Q: What does r2SCAN meta-GGA give for CoIrMoW (space group Pmmm) ((001) biaxial strain, ε = +1.2%)?
A: The longest distance from Co to its first shell of neighbours is 2.720 Å and the strain normal to the (001) plane is -0.930 %.